At the RPBE level, the (100) surface of HfNi3Ge2 [C2/m] shows an energy of hydrogen adsorption with the revised Perdew–Burke–Ernzerhof (RPBE) functional of -0.67 eV, an energy of chlorine adsorption with the revised Perdew–Burke–Ernzerhof (RPBE) functional of -1.70 eV and a RPBE adsorption energy difference E_ads(H) − E_ads(Cl) of 1.03 eV. According to the study of a defect (r2SCAN, against HSE06's band edges), an iron interstitial in Mg2Ge2As3P [C2] has a defect formation energy for a midgap Fermi level, minimized over the allowed atomic chemical potentials of 3.01 eV and a ΔEf of the interstitial (EF at mid-gap, μ of the pure element) of 1.99 eV. At the r2SCAN+U+rVV10 level, NiO(OH) (nickel(III) oxyhydroxide) [Cm] shows a D_calc of 4.71 g/cm^3 and an energy relative to the most stable decomposition products of 47 meV atom⁻¹. In experiments on NiO(OH) (β), the density is 4.62 g/cm³ (powder, X-ray diffraction). At the DFT-r2SCAN level, the (211) surface of L12 Ni3Ge shows an electron work function of 4.64 eV.